Calculated properties

Task: estimate the r²SCAN result for BaPtH4 (Immm).
Answer: mean distance to the nearest neighbour 1.839 Å, lattice constant a 4.560 Å, lattice constant b 5.033 Å, lattice constant c 7.415 Å and mean distance from the Ba site to its 12 nearest neighbours 2.861 Å